- Ba2SrIn2As4 (P-1), neutral As vacancy (3-fold site), 36-atom cell, from the pure elements: HSE (remark: doubtful: it includes the strain energy of another functional's geometry) formation energy E_f 2.23 eV
- YSc2N (11-20) (R-3m, #166), 4.9 Å film: DFT-LDA electronic density of states near the Fermi level (within about 0.2 eV) 1.342 states/eV per atom
- PdNi2P (001) (Cmcm, #63), 13.0 Å film: SCAN+rVV10 work function Φ 4.23 eV
- CuNi5Se8 (F-43m, #216): r²SCAN electronic density of states near the Fermi level (within about 0.4 eV) 0.610 states/eV per atom
- As2SO2 (C2, #5): HSE06+D3(BJ) calculated energy band gap 3.37 eV
- CsHg2GaSe4 (I222, #23): GGA-PBEsol (remark: without LO-TO splitting) highest optical phonon frequency at Γ 243 cm^-1
- SnSi2Ge3 (Pm): r²SCAN-L (remark: doubtful: it includes the strain energy of another functional's geometry) heat of formation 0.07 eV per atom
- CaSb2F12 (C2, #5), neutral oxygen interstitial defect, 45-atom cell, from the pure elements: r²SCAN+D3(BJ) formation energy E_f 2.53 eV